First-principles data

DFT-r2SCAN gives Ni4ZnAl3 in P4/mmm an imaginary dielectric function ε2 (interband only) at 3 eV of 11 and an imaginary dielectric function ε2 (interband only) at 5 eV of 8.8.
DFT-r2SCAN gives Ba2GeSi in P21/m an imaginary dielectric function ε2 (interband only) at 3 eV of 14 and an imaginary dielectric function ε2 (interband only) at 5 eV of 6.3.
DFT-r2SCAN gives Ca4IrSn8 in #25 an imaginary dielectric function ε2 (interband only) at 0.5 eV of 108, an imaginary dielectric function ε2 (interband only) at 0.75 eV of 69, an imaginary dielectric function ε2 (interband only) at 1 eV of 50, an imaginary dielectric function ε2 (interband only) at 1.25 eV of 38, an imaginary dielectric function ε2 (interband only) at 1.5 eV of 26 and an imaginary dielectric function ε2 (interband only) at 2 eV of 15.
DFT-r2SCAN predicts that Pd2Pt5Zn2 in C2/m has an imaginary dielectric function ε2 (interband only) at 0.5 eV of 131, an imaginary dielectric function ε2 (interband only) at 0.75 eV of 79, an imaginary dielectric function ε2 (interband only) at 1 eV of 54, an imaginary dielectric function ε2 (interband only) at 1.25 eV of 43, an imaginary dielectric function ε2 (interband only) at 1.5 eV of 39 and an imaginary dielectric function ε2 (interband only) at 2 eV of 24.